Calculated properties

DFT-HSE06 run on Mg5Cu in P-62m finished: computed bandgap energy = 0.00 eV